Computed values

bromine adatom on the (321) surface of molybdenum by detailed balance with unit sticking on rev-vdW-DF2 (remark: this method missed its lab check on binding energies) → log10 of the desorption rate constant in s⁻¹ (200 °C) -30.6, log10 of the desorption rate constant in s⁻¹ (300 °C) -22.8, log10 of the desorption rate constant in s⁻¹ (400 °C) -17.4